Simulation summary

compound  system  functional  remark  ⁷¹Ga QCC (C_Q) [MHz]
amorphous Ga2O3  Ga atom (bonded to 5 O at 1.86 to 2.06 Å), defect-free, quenched sample 2  LAK on r2SCAN geometries  such values missed their lab check; a learned potential made the glass  7.0
amorphous InGaZnO4 of low density (5.53 g/cm³)  Ga atom (bonded to 4 O; 3.96 Å from the defect) at an O vacancy holding one H (charge -1; as H on metal; the missing O was bonded to 3 In and 1 Zn; nearest metals In at 1.7 Å, Zn at 2.0 Å, In at 2.5 Å, In at 2.7 Å and In at 2.8 Å)  LAK on r2SCAN geometries  such values missed their lab check; a learned potential made the glass; it may ionize in a larger cell; metals trap two of the electrons, and in HSE06 such forms are almost never as stable as charge +1; the sign means little, as η is near 1  18.4